First-principles data

We ran DFT (LDA) on Cs6B2AsP3 [P1] (remark: doubtful) and found that its hole mass (harmonic mean over directions) is 1.472 m_e. We ran AK13 on CsAsTe2 [R3m] (remark: doubtful) and found that its hole mass (harmonic mean over directions) is 1.519 m_e. When BaMgS2 [Cmcm] is calculated with DFT-HSE06, the volume is 26.2 Å³ per atom. We ran DFT-PBEsol on YCu2Sn [I4/mmm] (using the YRh2Sn cell parameters) and found that its density of states within about 0.2 eV of the Fermi level is 0.342 states/eV per atom, its mean Fermi velocity is 7.116 10⁵ m/s, its Drude plasma energy (mean over directions) is 5.568 eV, its Drude plasma energy (in the basal plane) is 5.691 eV, its Drude plasma energy (along c) is 5.314 eV and its resistivity times mean free path, ρλ (mean over directions) is 12.60 10⁻¹⁶ Ω m². When LaAuAlSi2 [I4mm] is calculated with LDA (VWN), the density of states within about 0.2 eV of the Fermi level is 0.267 states/eV per atom. We ran DFT-r2SCAN on Sr3Ti2ZrO9 [P-3m1] ((0001) biaxial strain, ε = +1.2%) and found that its strain normal to the (0001) plane is -0.844 %. When Cs3F2Cl [P-3m1] is calculated with DFT-PBEsol, the mean electron mass is 0.40 electron masses. We ran DFT-HSE06 on Na2CdI4 [I-42m] and found that its density is 3.234 g/cm³, its mean distance to the nearest neighbour is 2.892 Å, its lattice constant a is 7.485 Å and its mean distance from the Na site to its 4 nearest neighbours is 3.096 Å. We ran optPBE-vdW on ordered Ta0.5Nb0.5P [Pmm2] ((010) biaxial strain, ε = -1.5%) and found that its density of states within about 0.2 eV of the Fermi level is 0.114 states/eV per atom, its energy relative to the unstrained cell is 7.478 meV/atom and its mean in-plane stress, positive in tension is -4.863 GPa. We ran r²SCAN+D3(BJ)-ATM on Hf5Si [R32] and found that its density of states within about 0.2 eV of the Fermi level is 0.577 states/eV per atom. We ran DFT-PBEsol on B20 PtAl [P213] (-0.8% biaxial strain in the (111) plane) (remark: without LO-TO splitting) and found that its top optical phonon is 353 cm⁻¹. When ordered KNaS0.5Te0.5 [P4mm] is calculated with DFT-PBEsol (remark: without LO-TO splitting), the top optical phonon is 211 cm⁻¹.